TiNbSb (Pnma, no. 62) | DFT (r2SCAN) | plasma frequency 2.72 eV | rms Fermi velocity 3.18 ×10⁵ m/s | resistivity times mean free path 22.4 ×10⁻¹⁶ Ω m² | lowest plasma frequency 2.37 eV | highest plasma frequency 2.96 eV | resistivity times mean free path along best axis 19.4 ×10⁻¹⁶ Ω m²
Ba₂RuPtP (P4/nmm, no. 129) | r2SCAN+rVV10 | plasma frequency 2.34 eV | rms Fermi velocity 3.74 ×10⁵ m/s | resistivity times mean free path 36.5 ×10⁻¹⁶ Ω m² | lowest plasma frequency 1.14 eV | highest plasma frequency 2.75 eV | resistivity times mean free path along best axis 27.1 ×10⁻¹⁶ Ω m²